Simulation summary

LDA predicts that rock-salt GaN doped with 4.17 at.% Sc (cation basis) (stress-free, one quasi-random Ga46Sc2N48 cell) (remark: the same calculation in HSE06 missed its lab check) has a theoretical band gap (counting any defect levels) of 0.59 eV. rev-vdW-DF2 gives HI adsorbed on Ru(0001), with a quarter layer of O in hcp hollows (2×2) (coverage 0.99 per nm², intact) (remark: not checked against measurements; at best metastable, as a reacted form is lower in r2SCAN+rVV10) an E_ads (negative for stable adsorption) of -0.92 eV. HISS gives O-vacancy defect near the interface of an amorphous SiO₂ film on amorphous InGaZnO₄ (1.6 Å into the amorphous SiO2 from interface 1, at a site bonded to 2 Si + 1 Zn) (remark: one site in one model; one charge is only metastable; a nearby site is lower; a lower state of another sort isn't counted; the same calculation in HSE06 missed its lab check) a +2/+1 trap level above the valence band edge of amorphous InGaZnO₄ of 5.76 eV. scalar-relativistic r²SCAN gives the He–S pair (neutral atoms, isolated) (lowest electronic state found, the interaction energy over the bare nuclei's repulsion) (remark: not checked against measurements) a screening function at an interatomic distance of 0.25 Å of 0.291, a screening function at an interatomic distance of 0.3 Å of 0.249, a screening function at an interatomic distance of 0.35 Å of 0.214, a screening function at an interatomic distance of 0.4 Å of 0.181, a screening function at an interatomic distance of 0.45 Å of 0.151 and a screening function at an interatomic distance of 0.5 Å of 0.125. rev-vdW-DF2 gives an ordered monolayer of the sulfonic acid C12H26O3S (R-SO3H → RSO3* + ½ H2, R = dodecyl) on Co(0001) (clean surface) (3.81 molecules per nm², 1 per cell) (remark: this kind of calculation missed its lab check) a height of the monolayer's topmost atom above that of the uncoated surface, excluding hydrogen atoms of 12.8 angstrom. HSE06 (relaxed in HSE06) predicts that F interstitial in amorphous In-Zn-O (In:Zn = 1:3) (at a site where it rests at charge -1 as a fluoride ion, with F bonded to Zn at 1.96 Å, Zn at 2.31 Å, Fermi level at the conduction band minimum, against ½F2) (remark: a learned potential made the glass; not checked against measurements; one site in one model) has a formation energy in charge state -1 of -2.47 eV. r²SCAN on r²SCAN+rVV10 geometries gives a freestanding (001)-oriented rutile TiO₂ (P42/mnm) film 10 cation layers thick (2×2 cell, with 4 H2O taken up on each face per 84 Å² cell) (remark: not checked against measurements; sensitive to the arrangement of H) an abs. face-to-face vacuum-level offset of 0.01 eV. r²SCAN+rVV10 predicts that the etch step *SnF + *O + HF(g) + HF(g) → *SnF-F + *O-H + HF(g) (HF splitting its H-F bond over SnF and O, with a second HF as the proton's relay) on fluorinated rutile SnO2(110), with 4.7 terminal F and 4.7 bridging F per nm² (1.29 nm² cell) (remark: not checked against measurements; a higher saddle may lie on the way; other bonds change too; sensitive to the slab's thickness; the saddle covers only a later part of the step) has a max(E_later − E_earlier) over all pairs of states on the reaction pathway, desorption included of 1.93 eV. r²SCAN + T-matrix and Boltzmann transport predicts that oxygen incorporated on the phosphorus sublattice (O_P) in zinc-blende gallium monophosphide (F4̄3m, no. 216) (charge +1, no free-carrier scattering) (remark: this method missed its lab check on dopants that give free carriers; the defect's scattering is probably a little low) has a critical defect density nc for a 10% loss of lattice thermal conductivity (LTC) at 300 K of 8.2e+17 cm^-3 and a critical defect density nc for a 50% loss of lattice thermal conductivity (LTC) at 300 K of 2.7e+19 cm^-3. harmonic transition-state theory on RPBE//rev-vdW-DF2 gives the reaction Mo(N(CH3)2)N* → MoN* + N(CH3)2* on Mo/N-terminated β-Mo2N(001) a log10 of the forward rate coefficient in s⁻¹ at 200 °C of -1.7, a log10 of the forward rate coefficient in s⁻¹ at 300 °C of 0.8, a log10 of the forward rate coefficient in s⁻¹ at 400 °C of 2.7 and a log10 of the backward rate constant in site⁻¹ s⁻¹ at 300 °C and unit coverages of 9.2. harmonic transition-state theory on r²SCAN+rVV10//rev-vdW-DF2 gives the reaction MoF6* + H* → MoF5* + HF* on Si-terminated Mo3Si(110) (remark: the same calculation in rev-vdW-DF2 missed its lab check on barriers) a 200 °C forward rate constant per site at unit coverages, log10(k/s⁻¹) of -5.1, a 300 °C forward rate constant per site at unit coverages, log10(k/s⁻¹) of -1.9, a 400 °C forward rate constant per site at unit coverages, log10(k/s⁻¹) of 0.4 and a log10 of the backward rate constant in site⁻¹ s⁻¹ at 300 °C and unit coverages of -1.5. PBEsol predicts that antimony incorporated on the titanium sublattice (Sb_Ti) in rock-salt titanium(III) nitride (remark: not checked against measurements) has a relaxation volume of 8.5 Å^3, a dE_f/dε for biaxial strain in the (001) plane, tension positive of -254 meV/% and a strain derivative of the defect formation energy under uniaxial tension along [100] of -106 meV/%. LAK on r²SCAN geometries gives a Ga atom (bonded to 4 O; 3.29 Å from the defect) at an O vacancy holding two H (charge 0; as two H on metals; the missing O was bonded to 4 Ga; nearest metals Ga at 1.8 Å, Ga at 2.1 Å, Ga at 2.2 Å, Ga at 2.3 Å and Ga at 3.2 Å) in amorphous Ga2O3 (remark: such values missed their lab check; a learned potential made the glass) a ⁷¹Ga quadrupolar coupling constant C_Q of 9.0 MHz. HSE06 on r²SCAN geometries predicts that an O atom (bonded to 1 In, 1 Ga and 1 Zn at 1.86 to 2.17 Å) in amorphous multicomponent oxide with In, Ga and Zn cations in a mole ratio of 3:1:2 (defect-free, quenched sample 1) (remark: such values missed their lab check; a learned potential made the glass) has a ¹⁷O quadrupole coupling constant (C_Q) of 2.89 MHz. HSE06 on r²SCAN+rVV10 geometries predicts that Ce-doped polar orthorhombic Hf₀.₅Zr₀.₅O₂ (Pca2₁) with Ce on 6.25% of cation sites (clamped to the polar phase's (111) plane at -1% biaxial strain, in its own lowest orientation, one quasi-random Hf15Zr15Ce2O64 cell) (remark: not checked against measurements) has a ΔE_HOMO relative to the polar Pca2_1 film, aligned at the anions of 0.00 eV and a conduction band minimum relative to that of the polar Pca21 film (aligned at the anions) of 0.00 eV. r²SCAN+rVV10 predicts that tetragonal HfO₂:Sn (P42/nmc, Sn at 18.8% of cations) (stress-free, one quasi-random Hf26Sn6O64 cell) (remark: the tetragonal cell is distorted, and is tetragonal only on average) has a theoretical density of 9.853 g/cm3 and an effective polar optical phonon frequency of 173 cm⁻¹.